trigonal Mg<sub>3</sub>Hg<sub>3</sub>S<sub>4</sub>Te<sub>2</sub> (P3m1) by r2SCAN => density 5.284 g/cm³, mean distance to the nearest neighbour 2.551 Å, lattice constant a 4.283 Å, lattice constant c 20.94 Å, mean distance from the Hg site to its 4 nearest neighbours 2.614 Å
tetragonal LaAuIn<sub>5</sub> (P4/mmm) by r2SCAN => density 8.432 g/cm³, mean distance to the nearest neighbour 3.002 Å, lattice constant a 4.847 Å, lattice constant c 7.628 Å, mean distance from the Au site to its 8 nearest neighbours 2.876 Å
cubic SbRh<sub>3</sub> (Pm-3m), (001) in-plane biaxial strain of +2.4% by r2SCAN => density 11.53 g/cm³, mean distance to the nearest neighbour 2.779 Å, shortest distance from Sb to its first shell of neighbours 2.779 Å, longest distance from Sb to its first shell of neighbours 2.843 Å, strain normal to the (001) plane -2.246 %
tetragonal SnPb (P4/mmm) by PBEsol => density 9.564 g/cm³, mean distance to the nearest neighbour 3.407 Å, mean distance from Pb to its 12 nearest neighbours 3.420 Å, mean distance from Sn to its 12 nearest neighbours 3.420 Å
Sr2Ag4Ga2SnSi (C2) by r2SCAN => density 6.617 g/cm³, mean distance to the nearest neighbour 2.748 Å, lattice constant a 6.311 Å, lattice constant b 11.27 Å, lattice constant c 6.309 Å, β of the conventional cell 92.90 °
cubic YScZnIn (F-43m) by r2SCAN => density 5.764 g/cm³, mean distance to the nearest neighbour 3.086 Å, lattice constant a 7.126 Å, mean distance from the Zn site to its 8 nearest neighbours 3.086 Å
rhombohedral MoWO<sub>3</sub> (R3c) by r2SCAN => density 10.36 g/cm³, mean distance to the nearest neighbour 2.052 Å, lattice constant a 4.625 Å, lattice constant c 17.02 Å, mean distance from Mo to its 6 nearest neighbours 2.102 Å, mean distance from W to its 6 nearest neighbours 2.086 Å
orthorhombic Sn<sub>2</sub>AlNbO<sub>6</sub> (Pmm2) by HSE06 => density 5.886 g/cm³, mean distance to the nearest neighbour 1.922 Å, lattice constant a 3.761 Å, lattice constant b 7.607 Å, lattice constant c 4.469 Å, mean distance from the Sn site to its 11 nearest neighbours 2.768 Å